Calculated properties

Within PBEsol ΔSCF on r2SCAN+rVV10 geometries, a surface Ru atom (bonded to 6 Al and 4 Ru, and to N of the adsorbate; 0.2 Å above the adsorbate-free surface's top heavy atom) beside intact adsorbed NMe3 on clean RuAl(110) (coverage 1.00 per nm²) (remark: its lab check passed, but had no case like this; its calibration, in a metal, may not carry over) is found to have a core-level Ru 3d5/2 binding energy (from the Fermi level, calibrated to one measured line) of 278.87 eV.
Within HSE06 ΔSCF on r2SCAN geometries, Zn on a lattice site paired with C on a lattice site in Si (charge -2, atom: Si with 3 Si at 2.34 to 2.36 Å and 1 Zn at 2.41 Å, 2.4 Å from the defect) (remark: such values missed their lab check; one k-point can split like atoms by about 0.3 eV; the frozen core may make Si's shifts 10 to 20% too large) is found to have a core-level Si 2p binding-energy shift (relative to the perfect crystal) of -1.27 eV.
An O atom (bonded to 1 Ti at 1.80 Å and 2 Hf at 2.10 to 2.50 Å; 2.8 Å from the defect's centre; 1.9 Å into the amorphous HfO2 from the electrode's outer plane) at O on N's site (in the electrode's outer plane) in a stack of TiN(001)–amorphous HfO2–TiN(001) junction with O added at an areal density of 5.2 nm⁻² was studied in PBEsol ΔSCF on r2SCAN geometries (remark: atoms' shifts narrowly missed their lab check; one small model of the interface; the stack has a lower, rebuilt form; the shift's zero is unsure by a few tenths of an eV), where its core-level O 1s binding-energy shift (relative to the mean line 3 to 5.5 Å from the metal in the amorphous HfO2 without the defect) equals -0.31 eV, its initial-state part of the O 1s shift (relative to the mean line 3 to 5.5 Å from the metal in the amorphous HfO2 without the defect) equals 0.42 eV and its final-state (screening) part of the O 1s shift (relative to the mean line 3 to 5.5 Å from the metal in the amorphous HfO2 without the defect) equals -0.73 eV.
A vacancy of Ga in β-Ga2O3 [C2/m] (charge -2, spin 1/2, on the Ga site with 4 O at a mean 1.84 Å, about Cs symmetry, nucleus: Ga with 6 O at 1.87 to 2.21 Å, part of the defect, 6.55 Å from the atom with the most spin) was studied in r2SCAN on HSE06 geometries (remark: the state is in doubt; the isotropic part lacks core polarization; in a test radical the isotropic part was over 25% off the all-electron value), where its isotropic ⁶⁹Ga hyperfine coupling a equals -1.27 MHz and its axial ⁶⁹Ga hyperfine coupling b (A∥ = a + 2b) equals 0.09 MHz.
Interstitial O in cubic Y2O3 (charge -1, spin 1/2, about C1 symmetry, nucleus: Y with 7 O at 2.29 to 2.40 Å, 2.36 Å from the atom with the most spin) was studied in HSE06 (remark: this charge is never the stable one), where its net spin on the atom (in its Voronoi cell) equals -0.003 electrons, its net s spin on the atom (in its PAW sphere) equals -0.001 electrons, its net p spin on the atom (in its PAW sphere) equals -0.001 electrons, its net d spin on the atom (in its PAW sphere) equals -0.004 electrons and its net f spin on the atom (in its PAW sphere) equals 0.001 electrons.
Within r2SCAN+rVV10//rev-vdW-DF2, CHCCCH* decomposition to 2 CHC* over Si-terminated IrSi(011) in the b < a < c axis convention (remark: the same calculation in rev-vdW-DF2 missed its lab check; the barrier may be too low, as DFT didn't follow the whole path) is found to have an activation barrier from the adsorbed reactant of 1.82 eV and an energy of the transition state relative to the gas-phase reactant of -1.68 eV.
Within RPBE//rev-vdW-DF2, MoO2NCl* → MoO2N* + Cl* on the Mo/N-terminated β-Mo2N(001) surface is found to have an activation barrier from the adsorbed reactant of 0.12 eV.
Within HSE06 on r2SCAN geometries, an O atom (bonded to 1 In and 2 Ga; 3.06 Å from the defect) at an O vacancy (charge +2; the missing O was bonded to 2 Ga and 1 Zn; nearest metals Zn at 1.6 Å, Ga at 2.4 Å, Ga at 2.7 Å, Zn at 3.5 Å and Ga at 3.5 Å) in amorphous In-Ga-Zn-O (In:Ga:Zn = 2:3:1) (remark: such values missed their lab check; a learned potential made the glass; the sign means little, as η is near 1) is found to have a quadrupole coupling C_Q of ¹⁷O of 4.95 MHz.
1T-SnS2 monolayer, free-standing, with adjacent upper-face and lower-face S vacancies at minimum separation and one Ta atom was studied in HSE06+rVV10 on r2SCAN+rVV10 geometries (remark: not checked against measurements; a lower state that displaces an atom of the sheet isn't counted), where its barrier to pass through the sheet from its deepest site equals 1.48 eV.
Y- and F-doped o-Hf0.5Zr0.5O2 (Pca2₁), Y on 6.25% of cation sites and F on 3.12% of anion sites (stress-free, one quasi-random Hf15Zr15Y2O62F2 cell) was studied in HSE06 (remark: not checked against measurements), where its mean optical permittivity equals 4.45.
the MnP-type PtSi(010)–F–MnP-type PtSi(010) junction with 7.5 F atoms per nm² (listed from the bottom up, close-packed rows parallel) was studied in PBEsol + Landauer transport (remark: the same calculation in r2SCAN missed its lab check on sharp joins of pure metals; an idealized interface), where its specific resistance equals 4.10 fΩ m², its mean electron reflection probability equals 63.9 % and its Landauer conductance per area equals 0.1559 ×10¹⁵ S/m².
the water-solvated [CrCl2(OH)(H2O)3] complex (octahedral, quartet) was studied in B3LYP-D4/C-PCM with 12 explicit outer waters, where its mean bond length from Cr to Cl equals 2.391 Å, its mean bond length from Cr to hydroxide equals 1.908 Å, its mean bond length from Cr to water equals 2.048 Å, its number of hydrogen bonds donated to the outer waters equals 7 and its number of hydrogen bonds accepted from the outer waters equals 6.
Within r2SCAN+rVV10, single Co atom on suspended pristine single-layer h-BN, 2% biaxial tension applied (at the transition state for passing through) is found to have a distance from the sheet's mid-plane of 0.41 Å, a Bader charge of Co of 0.33 e, a Hirshfeld moment of Co of 1.04 μB, a net spin moment of 1 μB, a shortest Co-B distance of 1.78 Å and a shortest Co-N distance of 1.79 Å.
the gas-phase dissociative ionization e⁻ + AlMe(SiH3) → Al(SiH3)⁺ + CH3 + 2 e⁻ was studied in PBE0-D3(BJ)//ωB97X-D3(BJ) (remark: not checked against measurements), where its thermochemical threshold energy at 0 K equals 9.48 eV.
Within r2SCAN with semicore states, a Zn atom (bonded to 6 O at 1.98 to 2.34 Å) in amorphous In-Ga-Zn-O (In:Ga:Zn = 3:1:2) (defect-free, quenched sample 5) (remark: such values missed their lab check; a learned potential made the glass) is found to have a quadrupole coupling C_Q of ⁶⁷Zn of 14.6 MHz.
Si-substituted ZrO2 with the tetragonal P42/nmc structure and an Si cation fraction of 6.25% (clamped to the polar phase's (001) plane at -3% biaxial strain, in its own lowest orientation, one quasi-random Zr30Si2O64 cell) was studied in r2SCAN+rVV10 (remark: not checked against measurements; the tetragonal cell is distorted, and is tetragonal only on average), where its shortest edge of the pseudocubic cell equals 4.897 Å, its middle edge of the pseudocubic cell equals 5.147 Å and its longest edge of the pseudocubic cell equals 5.272 Å.
Within ωB97M-V//r2SCAN+rVV10, SiMe3(NMe2) adsorbed on bare wurtzite ZnO(10-10) (coverage 0.75 per nm², intact) (remark: not checked against measurements) is found to have an adsorption energy (negative if bound) of -1.67 eV.
an intermediate of the gas-phase ligand exchange Mo(N(CH3)2)4 + BH3 → MoH(N(CH3)2)3 + BH2N(CH3)2 (singlet, with both the old and the new bonds) was studied in ωB97M-V//ωB97X-D3(BJ) (ωB97X-V for some structures) (remark: not checked against measurements), where its enthalpy at 298 K relative to the separated reactants equals -197.0 kJ/mol.
An O atom (of a hydroxyl; neighbours Ga at 2.01 Å (which has 5 O), In at 2.21 Å (7 O), In at 2.46 Å (6 O); H at 0.971 Å; 0.97 Å from the defect) at interstitial H (charge -1; as a hydroxyl; nearest metals Ga at 2.7 Å, Zn at 2.7 Å, In at 2.9 Å, In at 2.9 Å and In at 3.1 Å) in amorphous In-Ga-Zn-O (In:Ga:Zn = 2:2:1) was studied in r2SCAN ΔSCF (remark: a learned potential made the glass; metals trap two of the electrons, and in HSE06 such forms are almost never as stable as charge +1; without the cell's charged background, about 0.2 eV higher per unit of positive charge), where its core-level O 1s binding-energy shift (relative to its element's mean in the defect-free film) equals 0.87 eV.
Within RPBE on r2SCAN geometries, an Au dopant on a N site in TiN [Fm-3m] (rich limits set by the pure elements or spontaneous vacancies, ignoring other compounds) (remark: not checked against measurements) is found to have a solution energy (Ti-rich, Au from bulk Au) of 5.24 eV and a solution energy (N-rich, Au from bulk Au) of 7.01 eV.
the reaction 1/6 AlH3(N(CH3)3)(g) + IrCl(CO)3(g) → Ir(s) + 1/6 AlCl3(g) + 1/6 N(CH3)3(g) + 3 CO(g) + 1/2 HCl(g) was studied in r2SCAN+rVV10//rev-vdW-DF2 (remark: this method missed its lab check, putting depositions too far uphill), where its electronic reaction energy equals 1.51 eV, its reaction free energy with each gas at 1 bar (200 °C) equals -0.37 eV, its reaction free energy with each gas at 1 bar (300 °C) equals -0.72 eV and its reaction free energy with each gas at 1 bar (400 °C) equals -1.08 eV.
Within r2SCAN+rVV10, NaCl-type AlN with 25% Mg and 8.33% Mo substitution on the cation sublattice (stress-free, one quasi-random Al32Mg12Mo4N48 cell) is found to have an effective coordination number of N of 5.7 and a mean bond length of N of 2.053 Å.
Within r2SCAN on HSE06 geometries, a S dopant on an O site in c-In2O3 (charge +1, spin 1/2, about C1 symmetry, nucleus: In with 5 O at 2.09 to 2.22 Å and 1 S at 2.81 Å, 2.81 Å from the atom with the most spin) (remark: this charge is never the stable one) is found to have a quadrupole coupling eQVzz/h of ¹¹⁵In of -122 MHz and a net spin on the atom (in its Voronoi cell) of 0.017 electrons.
An O atom (neighbours Zn at 1.98 Å (which has 4 O), Zn at 2.02 Å (3 O), Zn at 2.02 Å (4 O), In at 2.17 Å (6 O); 2.92 Å from the defect) at an O vacancy (charge +1; the missing O was bonded to 1 In and 2 Zn; nearest metals Zn at 1.7 Å, Zn at 2.0 Å, In at 2.4 Å, In at 3.4 Å and Zn at 3.6 Å) in amorphous In-Zn oxide (In:Zn = 1:1) was studied in HSE06 on r2SCAN geometries (remark: a learned potential made the glass; the structure isn't a minimum in HSE06; it may ionize in a larger cell; this form is never the stable one in HSE06), where its net s spin on the atom (in its PAW sphere) equals 0.004 electrons and its net p spin on the atom (in its PAW sphere) equals 0.026 electrons.